Computed values

We ran r2SCAN on MnPtSe$_2$S$_2$ in P2/m (remark: not the ground state; doubtful: it includes the strain energy of another functional's geometry) and found that its energy of mixing from MnPtSe4 and MnPtS4 in the P2/m structure is 4.979 meV/atom.